First-principles data

[MACE-MPA-0 (machine-learned potential)] Hf-Ta-Ti compound Hf3Ta3Ti2 (No. 47), superlattice, 1/1 stacking (remark: doubtful: it relaxed to a cell whose proportions differ from the given one's by over 8%): bulk modulus = 135 GPa